DFT-r2SCAN predicts that Si (Fd-3m) doped with 1.56 at.% substitutional V (7.7×10²⁰ cm⁻³) (periodic dopants in charge state q = 0, undoped lattice parameters from r2SCAN, w/o SOC) (remark: not checked against measurements; its carriers are neither clearly free nor bound; the valence band edge is ill-defined) has an average energy of the spin-minority V d-derived level within the conduction band, referenced to the valence-band maximum of 2.26 eV, a bottom of the minority-spin V d level in the conduction band above the valence band edge of 1.52 eV, an E_top of the minority-spin V d conduction-band level − E_VBM of 3.25 eV, an occupancy of the minority-spin V d level in the conduction band of 0.0 % and a V projection of the minority-spin V d-like band in the CB of 36 %. LAK on r2SCAN geometries gives β-phase Ga2O3 (C2/m) at a doping level of 3.2×10²¹ cm⁻³ (V substituting for 8.33% of the Ga atoms) (ordered array of neutral impurities, 6 nearest-neighbor O, pure host's r2SCAN lattice, spin-orbit coupling neglected) (remark: not checked against measurements) an average energy of the spin-minority V d-derived level within the conduction band, referenced to the valence-band maximum of 6.01 eV, a bottom of the minority-spin V d level in the conduction band above the valence band edge of 4.80 eV, an E_top of the minority-spin V d conduction-band level − E_VBM of 8.08 eV, an occupancy of the minority-spin V d level in the conduction band of 0.0 % and a V projection of the minority-spin V d-like band in the CB of 66 %. LAK on r2SCAN geometries gives 4H-SiC (P63mc) at a substitutional V doping level of 7.6×10²⁰/cm³ (1.56% of Si lattice sites) (dopants: neutral and periodic, site: quasi-cubic, neighbors: 4 C, lattice: undoped r2SCAN, site symmetry: m, SOC: off) (remark: not checked against measurements; another form is close in energy, and other methods may prefer it) an average energy of the spin-minority V d-derived level within the conduction band, referenced to the valence-band maximum of 3.27 eV, a bottom of the minority-spin V d level in the conduction band above the valence band edge of 2.67 eV, an E_top of the minority-spin V d conduction-band level − E_VBM of 4.12 eV, an occupancy of the minority-spin V d level in the conduction band of 0.0 % and a V projection of the minority-spin V d-like band in the CB of 63 %.